According to r2SCAN+rVV10 shifted to the HSE06 gap, La2ZnSe4 (P21/m) has a calculated onset above band gap of 1.50 eV, an onset of direct absorption at 10 per μm of 2.79 eV, a direct absorption at 589 nm of 0.42 per μm and an efficiency of an ideal solar cell 0.5 μm thick by direct absorption of 6.1 %. At the r2SCAN+rVV10 level, ordered Hg₀.₅Cd₀.₅Te (#31) shows a shear modulus of 12.9 GPa, a Young's modulus of 35.1 GPa, a Poisson ratio of 0.36, a density of 6.80 g/cm³, a hydrostatic bulk modulus of 42.6 GPa and a universal anisotropy index of 0.35. According to r2SCAN + spin-orbit coupling, CsBaPO₄ (#11) has a valence spin splitting of 0.00 meV, a valence spin splitting coefficient α of 0.00 eV Å, a conduction spin splitting of 0.00 meV and a conduction spin splitting coefficient α of 0.00 eV Å. According to r2SCAN, ZrNb₅ (#65) has a plasma frequency of 6.30 eV, a rms Fermi velocity of 4.32 ×10⁵ m/s, a resistivity times mean free path of 5.78 ×10⁻¹⁶ Ω m², a lowest plasma frequency of 5.21 eV, a highest plasma frequency of 6.84 eV and a resistivity times mean free path along best axis of 4.88 ×10⁻¹⁶ Ω m².